First-principles data

When monoclinic Mg₂ZnHgSe₄ (Cm, #8) (under uniaxial strain of -2% in the [100] direction) is calculated with BEEF-vdW, the cell volume per atom is 27.2 Å³ per atom.